BeLi4N2 (Immm) / the Bethe-Salpeter equation for an X-ray absorption spectrum (on r2SCAN's bands) / cross-section at the first peak of the Be K edge by the Bethe-Salpeter equation 3.600 Mb
BeNH (P4/nmm) / the Bethe-Salpeter equation for an X-ray absorption spectrum (on r2SCAN's bands) / cross-section at the first peak of the Be K edge by the Bethe-Salpeter equation 2.500 Mb